Simulation summary

HfSiO4 [I41/amd], Mn on Hf's site, charge 0, spin 3/2, about C2v symmetry, nucleus: Hf with 8 O at 2.09 to 2.27 Å, 3.47 Å from the atom with the most spin, mean of 2 alike by PBEsol on HSE06 geometries → ∫(ρ↑ − ρ↓) dV over the atom's Voronoi cell 0.001 electrons
bare (1̄11) surface of monoclinic HfO₂, surface O atom (bonded to 3 Hf, and to O of the adsorbate; 0.7 Å below the adsorbate-free surface's top heavy atom) beside adsorbed atomic O, adsorbed at a surface density of 0.76 × 10¹⁴ per cm² by r2SCAN ΔSCF on r2SCAN+rVV10 geometries (remark: its lab check passed, but had no case like this) → initial-state component of the O 1s binding energy shift with respect to the substrate line 2.00 eV